| compound | symmetry | system | method | remark | ΔE_sub [eV] |
|---|---|---|---|---|---|
| dimagnesium silicate (Mg2SiO4) | P-3m1 | selenium at the silicon position (Se_Si), 1 in every 6 substituted | PBEsol | - | 7.69 |
| corundum-type gallium sesquioxide | - | hydrogen at the oxygen position (H_O), 1 in every 24 substituted | mBEEF | doubtful: it includes the strain energy of another functional's geometry | 6.03 |
| Ta3Ni | Pm-3n | Hf substituting for Ta, 1 in 24 | HSE06 | - | 0.02 |
| HgCu2GeSe2Te2 | C2 | cadmium at the mercury position (Cd_Hg), 1 in every 4 substituted | vdW-DF3-opt2 | doubtful: it includes the strain energy of another functional's geometry | -0.65 |
| Mg2Pb5Se7 | P-1 | Na substituting for Mg, 1 in 4 | r²SCAN+SOC | doubtful: it includes the strain energy of another functional's geometry | 0.63 |
| AlScY2O6 | R-3 | titanium at the scandium position (Ti_Sc), 1 in every 4 substituted | r2SCAN | - | 1.62 |
| half-Heusler TaCoSn | F-43m | Mo substituting for Ta, 1 in 8 | r2SCAN | - | 1.60 |
| zincblende zinc monosulfide | - | tin at the zinc position (Sn_Zn), 1 in every 16 substituted | TM | doubtful: it includes the strain energy of another functional's geometry | 2.10 |